* Ni3Au2Cd3 (Pmmm): DFT (PBE) (remark: doubtful) DOS within ~0.2 eV of EF 0.418 states/eV per atom
* Hf3ZrO8 (I-42m): DFT (PBEsol) mean atomic volume 11 A^3/atom